At the HSEsol level, SiGe7 (Pmm2, no. 25) (remark: doubtful: the step to a band edge, which was taken from another method's bands, may not hold here) shows a calculated smallest direct gap of 0.658 eV.